{"compound": "alpha-magnesium dihydride(001) surface", "system": "13.5 Å thick film", "method": "r2SCAN", "film thickness measured between the outermost atomic centers [Å]": 12.20, "smallest interatomic separation [Å]": 1.825}
{"compound": "Li₂HOI(001) surface", "space_group": "Pnma, #62", "system": "13.0 Å thick film", "method": "PBEsol", "film thickness measured between the outermost atomic centers [Å]": 12.23, "smallest interatomic separation [Å]": 0.973}